First-principles data

## Mn–La pair (neutral atoms, isolated), lowest-energy state found, classical scattering from the repulsive branch, as a function of c.m. collision energy
scalar-relativistic PBE0 results
remark: not checked against measurements
σ_m at 100 eV: 4.05 Å²
σ_m at 300 eV: 2.65 Å²
σ_m at 1000 eV: 1.49 Å²
σ_m at 3000 eV: 0.792 Å²